DFT results

compound; space group; experimental value; theory; formation energy per atom [eV/atom]
zinc germanate; Pmn2₁, No. 31; -; r2SCAN; -1.71
Li₂AuAlSb₂; Pna2₁, No. 33; -; HSE06; -0.46
tantalum trifluoride; C2/m, No. 12; -; r²SCAN+rVV10; -2.87
YBi₅Ti₃MoO₁₈; P1, No. 1; -; r2SCAN; -2.35
vanadium monoxide; Pbcm, No. 57; VO (face-centred cubic, Fm-3m): formation enthalpy = -2.238 eV/atom (298 K); r2SCAN; -2.22
GeSbTe₃; R3m, No. 160; -; optB86b-vdW; -0.07
CeTa₃S₆; R32, No. 155; -; r2SCAN; -1.58
Bi2FeInO6; P21/c; -; r²SCAN+U; -1.55
Ge₅Te₃SeS; R3m, No. 160; -; r²SCAN+rVV10; -0.08
Rh₂Th₂O₇; Fd3̄m, No. 227; -; HSE06; -2.44
CaScB₃O₇; Cmm2, No. 35; -; r2SCAN; -3.06
PbGe₄Te₅; R3m, No. 160; -; r²SCAN+rVV10; -0.11